Computed values

r2SCAN run on ordered Hf0.5Zr0.5O2 in Pc, aluminum incorporated on the hafnium sublattice adjacent to lanthanum incorporated on the zirconium sublattice (Al_Hf–La_Zr), an ordered alloy (remark: Al_Hf–La_Zr(0) can rearrange into a lower defect; the host may rearrange around Al_Hf–La_Zr(0); Al_Hf–La_Zr can rearrange into a lower defect) finished: metastable (0/−) CTL above the VBM = 0.80 eV
r2SCAN with HSE06 band edges run on LaY7O12 in C2/c, oxygen vacancy (V_O), site 8f at 0.13 0.36 0.03 finished: luminescence band width at 300 K for capture of a hole by the defect with charge +1 = 0.59 eV